At the r²SCAN+rVV10 level, a surface O atom (bonded to 2 Ga, and to Al of the adsorbate; 1.8 Å below the adsorbate-free surface's top heavy atom) beside the adsorbed product of the step O-H* + AlMe3 → O-AlMe2* + CH4 on hydroxyl-terminated beta-Ga2O3 (010) surface carrying 5.8 OH/nm² at terminal sites and 5.8 OH/nm² at bridging sites (at a coverage of 0.73/nm²) (remark: the product may have lower forms) shows a shortest bond length O-Ga of 1.81 Å, a longest bond length O-Ga of 1.92 Å and a bond length O-Al (to the adsorbate) of 1.87 Å.